Formula, Symmetry, System, Method, Remark, Result
CoPt2Pd2, I4/mmm, "(110) surface, 5.7 Å film", AM05, -, electronic DOS in a window of about ±0.2 eV centered on the Fermi energy 1.512 states/eV per atom; spin polarization near E_F -29.25 %; max. atomic spin moment m_s 2.068 μB
MgCoNi2N, P2/m, "O substitutional on N, 1 of 6 replaced", HSE06, "doubtful: the cells may be in different spin or electronic states, so their differences needn't come from the stated change", electronic DOS in a window of about ±0.4 eV centered on the Fermi energy 0.138 states/eV per atom; spin polarization near E_F -19.45 %; net magnetic moment of the simulation cell (spin only) 11.82 μB; max. atomic spin moment m_s 1.850 μB
ordered HfSnS3.5Se0.5, Pm, "Bi substitutional on Sn (next to 4 S and 2 Se), 1 of 4 replaced", rVV10, doubtful, net magnetic moment of the simulation cell (spin only) 0.184 μB; max. atomic spin moment m_s 0.044 μB
ordered LuSe0.75S0.25, Pm-3m, -, r²SCAN+D4+SOC, doubtful: it includes the strain energy of another functional's geometry, E_form -1.87 eV/atom
VMo4Ge3, C2/c, "neutral Mo antisite on the vanadium site, 32-atom cell, μ_i = μ_i(pure element)", r2SCAN, -, formation energy E_f 0.57 eV
LaPd2Ga, P63/mmc, -, r²SCAN+SOC, -, electronic DOS in a window of about ±0.2 eV centered on the Fermi energy 0.508 states/eV per atom
MoAl4(100) slab, I4/m, d_slab = 9.8 Å, r2SCAN, -, electronic DOS in a window of about ±0.2 eV centered on the Fermi energy 0.453 states/eV per atom
Sc2FeC2(010) slab, C2/m, d_slab = 9.2 Å, r2SCAN, -, net magnetic moment μ 0.46 Bohr magnetons per atom